{"compound": "Sr2AsCl", "space_group": "R-3m", "system": "under biaxial strain of +3% in the (0001) plane, other dimensions fixed", "method": "PBEsol+D3", "total energy per atom referenced to zero strain [meV per atom]": 14.27, "average of the two in-plane principal stresses (tension taken as positive) [GPa]": 2.385}
{"compound": "MgHgZn2Te4", "space_group": "P3m1", "system": "-3% biaxial strain in the (0001) plane, other dimensions held", "method": "PET-OMat-S (machine-learned potential)", "total energy per atom referenced to zero strain [meV per atom]": 17.16, "average of the two in-plane principal stresses (tension taken as positive) [GPa]": -2.975}
{"compound": "metacinnabar (HgS)", "system": "uniaxially strained by -1% along [001]", "method": "PBEsol+D3", "total energy per atom referenced to zero strain [meV per atom]": 0.014, "uniaxial normal stress (compression negative) [GPa]": -0.025}
{"compound": "GaCaH5", "space_group": "P2_1", "system": "under biaxial strain of +3% in the (001) plane", "method": "BLYP+D3(BJ)", "total energy per atom referenced to zero strain [meV per atom]": 4.629, "average of the two in-plane principal stresses (tension taken as positive) [GPa]": 2.343}
{"compound": "Mg3CdTe4", "space_group": "P-43m", "system": "-1% uniaxial strain along [111]", "method": "OFR2", "total energy per atom referenced to zero strain [meV per atom]": 0.568, "uniaxial normal stress (compression negative) [GPa]": -0.493}
{"compound": "ZrHfS3Se", "space_group": "Pm", "system": "uniaxially strained by -2% along [001]", "method": "r2SCAN+D3(BJ)", "total energy per atom referenced to zero strain [meV per atom]": 3.902, "uniaxial normal stress (compression negative) [GPa]": -2.694}
{"compound": "PbCdSn2Se4", "space_group": "P2/m", "system": "+1.6% biaxial strain in the (001) plane, other dimensions held", "method": "LDA", "total energy per atom referenced to zero strain [meV per atom]": 5.325, "average of the two in-plane principal stresses (tension taken as positive) [GPa]": 2.050}
{"compound": "Hf2SnS3Se3", "space_group": "P3m1", "system": "+1.5% biaxial strain in the (0001) plane", "method": "vdW-DF-C09", "total energy per atom referenced to zero strain [meV per atom]": 4.796, "average of the two in-plane principal stresses (tension taken as positive) [GPa]": 2.180}
{"compound": "B2AsSb", "space_group": "R3m", "system": "under biaxial strain of +2.4% in the (0001) plane, other dimensions fixed", "method": "WC", "total energy per atom referenced to zero strain [meV per atom]": 16.90, "average of the two in-plane principal stresses (tension taken as positive) [GPa]": 6.628}
{"compound": "Al2GaP2Sb", "space_group": "I-4m2", "system": "under biaxial strain of +2% in the (001) plane", "method": "PBEsol", "total energy per atom referenced to zero strain [meV per atom]": 5.943, "average of the two in-plane principal stresses (tension taken as positive) [GPa]": 2.055}
{"compound": "VZnAgO4", "space_group": "I-4", "system": "under biaxial strain of +0.8% in the (100) plane", "method": "r2SCAN+rVV10", "total energy per atom referenced to zero strain [meV per atom]": 0.366, "average of the two in-plane principal stresses (tension taken as positive) [GPa]": 0.489}
{"compound": "AlGa4BN6", "space_group": "R3", "system": "+2% strain along the [0001] axis, no transverse cell relaxation", "method": "PBEsol", "total energy per atom referenced to zero strain [meV per atom]": 5.040, "uniaxial normal stress (compression negative) [GPa]": 7.850}
{"compound": "Al2In5As4P3", "space_group": "R3m", "system": "+4.5% [1-100]/[0001] shear strain", "method": "PET-MAD-S 1.6 (machine-learned potential)", "total energy per atom referenced to zero strain [meV per atom]": 4.711, "shearing stress [GPa]": 1.286}
{"compound": "BaZrF6", "space_group": "Cmme", "system": "+3% biaxial strain in the (001) plane", "method": "PBEsol", "total energy per atom referenced to zero strain [meV per atom]": 10.04, "average of the two in-plane principal stresses (tension taken as positive) [GPa]": 3.625}
{"compound": "rock-salt VC", "space_group": "Fm-3m", "system": "+2.25% shear strain between [110] and [001]", "method": "PET-OMat-S (machine-learned potential)", "total energy per atom referenced to zero strain [meV per atom]": 2.789, "shearing stress [GPa]": 4.493}
{"compound": "L12 Pt3Cr", "space_group": "Pm-3m", "system": "under biaxial strain of +1.5% in the (001) plane", "method": "PET-OMat-S (machine-learned potential)", "total energy per atom referenced to zero strain [meV per atom]": 5.298, "average of the two in-plane principal stresses (tension taken as positive) [GPa]": 3.672}
{"compound": "ordered Ge0.25Si0.75", "space_group": "I-42d", "system": "uniaxially strained by +3% along [100]", "method": "LDA", "total energy per atom referenced to zero strain [meV per atom]": 6.797, "uniaxial normal stress (compression negative) [GPa]": 3.674}
{"compound": "Pb3Mg2S5", "space_group": "R-3m", "system": "uniaxially strained by -2% along [1-100]", "method": "r2SCAN+rVV10", "total energy per atom referenced to zero strain [meV per atom]": 2.072, "uniaxial normal stress (compression negative) [GPa]": -1.464}
{"compound": "α-SnS", "system": "uniaxially strained by -2.25% along [010]", "method": "r²SCAN", "total energy per atom referenced to zero strain [meV per atom]": 1.938, "uniaxial normal stress (compression negative) [GPa]": -1.061}
{"compound": "BaNaSF", "space_group": "P4/nmm", "system": "uniaxially strained by +1.2% along [001]", "method": "TM", "total energy per atom referenced to zero strain [meV per atom]": 0.318, "uniaxial normal stress (compression negative) [GPa]": 0.471}
{"compound": "Si", "space_group": "Ia-3", "system": "uniaxially strained by +1.2% along [111]", "method": "Stillinger-Weber (force field)", "total energy per atom referenced to zero strain [meV per atom]": -0.512, "uniaxial normal stress (compression negative) [GPa]": -0.689}
{"compound": "ZnAgCaSi2", "space_group": "I-4m2", "system": "under biaxial strain of +3% in the (001) plane", "method": "LDA", "remark": "doubtful", "total energy per atom referenced to zero strain [meV per atom]": 14.65}
{"compound": "β-Sn", "space_group": "I4_1/amd", "system": "uniaxially strained by +1.5% along [100]", "method": "GFN1-xTB (tight binding)", "remark": "doubtful", "total energy per atom referenced to zero strain [meV per atom]": -129.7, "uniaxial normal stress (compression negative) [GPa]": -9.651}
{"compound": "Pd2In3", "space_group": "P-3m1", "system": "+1.2% uniaxial strain along [0001]", "method": "PBEsol", "remark": "doubtful", "total energy per atom referenced to zero strain [meV per atom]": 1.030}